Calculated properties

P-31m CaSb₂O₆ (11-20)/I4₁/amd ScVO₄ (110) by r²SCAN+rVV10 with HSE06 band edges -> valence offset (film less substrate) -0.36 eV, conduction offset (film less substrate) 0.31 eV
Ga-doped Sc₃Si₅(11-20)/Si(001) interface (Ga on Si site), impurity sheet density 1.12×10¹⁴ cm⁻² by HSE06 (remark: the reference site may not be converged; a lone dopant may differ; an idealized interface; the same calculation in r2SCAN failed its lab check) -> segregation energy (from the interior of Si) -1.22 eV, segregation energy (from the interior of Sc3Si5) -0.05 eV, partition energy (inside Sc3Si5 less inside Si) -1.17 eV
interface between a-B₀.₉Al₀.₁O₁.₅ and ML WS₂ by r2SCAN (remark: a learned potential made the glass; this method failed its lab check) -> insulator density 1.621 g/cm³, insulator's optical permittivity 1.967
F-43m GaAs (100)/Fm-3m RbF (100) by r²SCAN+rVV10 with HSE06 band edges -> valence offset (film less substrate) 5.13 eV, conduction offset (film less substrate) -1.30 eV